DFT results

Ag4PbMg2SnS8 (P-4) / r2SCAN+rVV10 / mass per unit volume: 4.61 g cm⁻³ / decomposition energy ΔE_d (compound minus competing phases): 80 meV per atom / cohesive energy per atom: 3.55 eV per atom